InSc3AlN5 (space group Cm) was studied in vdW-DF, where its V/N equals 11.6 Å^3/atom.
Cd3Hg2S5 (space group I-4m2) was studied in MS2, where its V/N equals 25.7 Å^3/atom.
Within PBEsol0, HgCd2S2Se (space group P3m1) is found to have a theoretical energy gap of 1.51 eV.
In3AlGa2P6 (space group P31m) was studied in DFT (PBEsol) (remark: doubtful), where its E_form equals -0.30 eV/atom.
Within DFT-LDA, In3Al3PAs5 (space group Cm) (under uniaxial strain of -4.5% in the [001] direction) is found to have an average electron effective mass of 0.06 m0.
Within DFT (PBEsol), Sn2HfTiO6 (space group I4mm) (at 8 GPa) is found to have a V/N of 12.5 Å^3/atom.
Within DFT (PBEsol), MgBr2 (space group P63/mmc) is found to have a bulk modulus K of 30 GPa.
ZrSiO4 (space group P-4m2) (in the ZrTiO4 lattice) was studied in DFT (PBE), where its average electron effective mass equals 0.26 m0.